Calculated properties

La₂Hf₂O₅Se₂ (space group I4/mmm, no. 139); MACE-MPA-0 (machine-learned potential); lowest optical phonon frequency at Γ (imaginary shown as negative) 40.20 cm⁻¹
anti-K2NiF4-type K₄OBr₂, (1 0 0) surface plane, 12.8 Å thin film; HSE; average nearest-neighbor distance ⟨d_NN⟩ 2.786 Å; slab thickness d between the centres of the outermost atoms 10.87 Å; closest atom–atom distance 2.513 Å
TiVAl₂, thin (100)-oriented layer, approximately 8 Å in thickness, {110}-oriented in the parent tetragonal frame, indium in place of the outermost aluminum; GGA-PBEsol; electronic DOS in a window of about ±0.2 eV centered on the Fermi energy 0.820 states/eV per atom; maximum local spin moment 0.092 μB
SrCa₅Zn₆ (space group Cmmm, no. 65), (1 0 0) surface plane, 7.8 Å thin film; r²SCAN; surface energy γ 0.74 J/m2